formula; symmetry; case; theory; remark; result
MgSc2S4; Fd-3m; (100) surface, ending in half a plane of Mg over 2 S, from the bulk band edges; r²SCAN; -; ionization potential 6.0 eV
AgCuAl2S4; I-42m; (103) facet, a half-occupied layer of Ag termination above S, from the bulk band edges; HSE; -; ionization potential 6.0 eV
AgInMg2Se4; I-42m; Sm replacing Ag; r²SCAN+rVV10 with HSE06 band edges; "further charges may be stable; 4f levels left out"; "transition level above valence band (+2/0) 1.81 eV; transition level below conduction band (+2/0) 0.41 eV"
CoHfCl6; C2/c; -; HSE; -; calculated layer band gap 4.36 eV